formula & space group & system & theory & result \\
\hline
Mo2TaTi2 & R-3m & (0001) facet, 13.9 Å thick film & r²SCAN & mean distance to the nearest neighbour 2.644 Å; distance between the film's outermost nuclei 12.52 Å; shortest distance between two atoms 2.576 Å \\
BiScZr & P4/nmm & (001) facet, 7.9 Å thick film & r²SCAN & mean distance to the nearest neighbour 3.034 Å; distance between the film's outermost nuclei 4.774 Å; shortest distance between two atoms 3.034 Å \\
NbPdSi & Pnma & (110) facet, 8.1 Å thick film & r²SCAN & mean distance to the nearest neighbour 2.461 Å; distance between the film's outermost nuclei 7.344 Å; shortest distance between two atoms 2.339 Å \\
ordered In0.25Ga0.75Se0.75S0.25 & Pm & ultrathin sheet, 2-layer & r2SCAN+D3(BJ) & mean distance to the nearest neighbour 2.431 Å; height between the outermost atoms 13.22 Å; mean spacing of the layers 8.146 Å \\